Computed values

1. S substituting for Sc at the coincidence interface of Al3Sc(111) with N-terminated wurtzite AlN(000-1), substituting on the most compressed Sc site, one solute atom per 1.16 nm², matched at 4:13 surface cells, rotated by 13.9°, AlN strained by 3.2% and 3.2%: r2SCAN meta-GGA (remark: not checked against measurements; an idealized interface, with no sites tried inside the AlN; the solute relaxes over 1 Å off that site) E_seg relative to a substitutional site in bulk Al3Sc (negative if bound) -1.58 eV
2. W_Al substitutional defect at the Al3Sc(111)/Ti(0001) coincidence-lattice interface, one solute atom per 0.87 nm², matched at 1:4 surface cells, rotated by 0°, Ti strained by -1.6% and -1.6%: RPBE (remark: not checked against measurements; an idealized interface, with no sites tried inside the Ti) E_seg,min (from a substitutional site in bulk Al3Sc, negative if bound) -0.02 eV